## coesite (SiO2) (C2/c), biaxially strained by +1% in the (010) plane
PET-OMat-S+D3(BJ) (machine-learned potential) results
strain energy E_s: 1.794 meV per atom
direction-averaged in-plane stress σ_ip (positive for tension): 2.417 GPa

## wurtzite SiC, +1.6% [1-100] uniaxial strain
SCAN results
strain energy E_s: 4.108 meV per atom
uniaxial normal stress (compression negative): 8.018 GPa

## CaC2-type SrC2, biaxially strained by -3% in the (001) plane
LAK results
strain energy E_s: 15.34 meV per atom
direction-averaged in-plane stress σ_ip (positive for tension): -4.331 GPa

## ScAl2CNO (R-3m), -3% uniaxial strain along [11-20]
SevenNet-l3i5+D3(BJ) (machine-learned potential) results
strain energy E_s: 8.891 meV per atom
uniaxial normal stress (compression negative): -8.595 GPa

## Cs2SrMg2S4 (C2/m), +1.6% biaxial strain in the (001) plane
PBEsol+D3(BJ) results
strain energy E_s: 3.127 meV per atom
direction-averaged in-plane stress σ_ip (positive for tension): 1.086 GPa

## 2H-WSe2, +1.8% shear deformation between [11-20] and [0001]
GFN1-xTB (tight binding) results
strain energy E_s: 0.323 meV per atom
tangential stress: 0.296 GPa

## Zn2STe (R3m), +5.4% shear deformation between [0001] and [1-100]
r2SCAN+rVV10 results
strain energy E_s: 5.431 meV per atom
tangential stress: 1.383 GPa

## Sc2Sr3O5S (P4/mmm), biaxially strained by +0.75% in the (001) plane
r²SCAN results
strain energy E_s: 1.360 meV per atom
direction-averaged in-plane stress σ_ip (positive for tension): 1.772 GPa

## SnGe3Si6 (Imm2), biaxially strained by +1.5% in the (100) plane
r²SCAN results
strain energy E_s: 5.787 meV per atom
direction-averaged in-plane stress σ_ip (positive for tension): 2.735 GPa

## Ni5Ta (P-62m), -3% [0001] uniaxial strain
EAM (force field) results
strain energy E_s: 7.038 meV per atom
uniaxial normal stress (compression negative): -6.133 GPa

## Nb, +1.5% [001] uniaxial strain, lateral dimensions fixed
MEAM (force field) results
strain energy E_s: 3.015 meV per atom
uniaxial normal stress (compression negative): 3.533 GPa

## Al5Ga2P4Sb3 (R3m), biaxially strained by +4.5% in the (11-20) plane
r²SCAN results
strain energy E_s: 43.05 meV per atom
direction-averaged in-plane stress σ_ip (positive for tension): 6.002 GPa

## AlGaP2 (P-4m2), ε_biax = +1% in the (001) plane, all other strains zero
PET-OMAD-S (machine-learned potential) results
strain energy E_s: 2.236 meV per atom
direction-averaged in-plane stress σ_ip (positive for tension): 1.730 GPa

## rock-salt GaN (Fm-3m), -1% uniaxial strain along [001]
rSCAN results
strain energy E_s: 1.041 meV per atom
uniaxial normal stress (compression negative): -3.490 GPa

## Pt5Mn (Cmmm), biaxially strained by +1% in the (010) plane
PET-OMat-S (machine-learned potential) results
strain energy E_s: 1.963 meV per atom
direction-averaged in-plane stress σ_ip (positive for tension): 1.977 GPa

## PbSnTe2 (R3m), +2.4% uniaxial strain along [1-100]
DFT-LDA results
strain energy E_s: 2.451 meV per atom
uniaxial normal stress (compression negative): 1.016 GPa